Calculated properties

tetragonal lithium metaborate, Cl incorporated on the O sublattice
functional: r2SCAN with HSE06 band edges
emission linewidth at 300 K for hole capture by the -1 charge state: 1.35 eV